Calculated properties

Compound & Space group & System & Functional & Result \\
\hline
CdHgMgTe$_4$Zn & Pmm2, no. 25 & uniaxially strained by +2% along [010] & PBEsol & hole eff. mass (directional harmonic avg.) 0.166 m_e; E$_{strain}$ 1.637 meV atom⁻¹; uniaxial stress (tension positive) 0.845 GPa \\
Ir$_4$S$_3$Sb$_4$Te & R3, no. 146 & - & r2SCAN & hole eff. mass (directional harmonic avg.) 0.453 m_e; 50th-percentile optical transition energy 3.781 eV \\